Simulation summary

When the In primary knock-on atom (PKA) in InGaAs$_2$ (CuAu-ordered ZB, knock-on atom with 4 As neighbours, 144-atom box at 0 K, recoil direction [0.59 -0.24 1], 47° off the nearest bond, undeflected path passing 1.1 Å from the As atom 4.7 Å ahead) is calculated with r²SCAN molecular dynamics (remark: not checked against measurements; from the kinematics of one head-on collision with a free atom), the minimum H ion energy to give the threshold recoil (for any lasting damage) is 362 eV, the minimum He ion energy to give the threshold recoil (for any lasting damage) is 96.0 eV, the minimum B ion energy to give the threshold recoil (for any lasting damage) is 39.7 eV, the minimum F ion energy to give the threshold recoil (for any lasting damage) is 25.7 eV, the minimum Ar ion energy to give the threshold recoil (for any lasting damage) is 16.3 eV and the minimum As ion energy to give the threshold recoil (for any lasting damage) is 13.1 eV.